When InP [F-43m] (in tension along [111], other stresses relaxed) is calculated with r2SCAN meta-GGA, the interatomic distance of the most elongated In-P neighbor pair at 0% strain in tension is 2.558 Å, the interatomic distance of the most elongated In-P neighbor pair at 1% strain in tension is 2.570 Å, the interatomic distance of the most elongated In-P neighbor pair at 2.5% strain in tension is 2.590 Å, the interatomic distance of the most elongated In-P neighbor pair at 5% strain in tension is 2.627 Å, the interatomic distance of the most elongated In-P neighbor pair at 7.5% strain in tension is 2.675 Å and the interatomic distance of the most elongated In-P neighbor pair at 10% strain in tension is 2.730 Å.